First-principles data

* TiTa2NbMo4 in R-3m, (11-20) surface, 4.5 Å film: DFT (r2SCAN) work function 4.57 eV